First-principles data

harmonic transition-state theory on optB88-vdW//rev-vdW-DF2 gives CH2C(O)CHC(CH2)O(ads) → CH2C(CH)O(ads) + CH2CO(ads) on Ru(10-15) (remark: the same calculation in rev-vdW-DF2 missed its lab check on barriers) a log10(k1/s⁻¹), forward step, T = 200 °C of 1.2, a log10(k1/s⁻¹), forward step, T = 300 °C of 3.4, a log10(k1/s⁻¹), forward step, T = 400 °C of 4.9 and a lg(k_rev/s⁻¹) at 300 °C, site-normalised, unit coverages of 6.2.
harmonic transition-state theory on rev-vdW-DF2 gives the reaction MoOF2* → MoF2* + O* on Mo(111) (remark: this method missed its lab check on barriers) a log10(k1/s⁻¹), forward step, T = 200 °C of 5.0, a log10(k1/s⁻¹), forward step, T = 300 °C of 6.5, a log10(k1/s⁻¹), forward step, T = 400 °C of 7.5 and a lg(k_rev/s⁻¹) at 300 °C, site-normalised, unit coverages of 7.3.